Calculations on B20-type rhodium germanide with r2SCAN yield an energy of the cheapest swap of two unlike atoms of 2.74 eV.
With r2SCAN, we obtain for Ag2HgSiSeS3 (Pc) (elements: metals) an energy of the cheapest swap of two unlike atoms of 0.14 eV.